DFT results

half-Heusler VRuSb, (110) facet, 6.3 Å film by DFT-PBEsol => surface energy 2.0 J/m2
Co₅GeSi₄ (P4/m), (110) facet, 13.6 Å film by DFT (LDA) (remark: doubtful: it includes the strain energy of another functional's geometry) => surface energy 1.6 J/m2